DFT results

PtCo3Rh [#160], -0.8% biaxial strain in the (0001) plane
functional: PBEsol
perpendicular strain ε⊥ along the (0001) normal: 0.489 %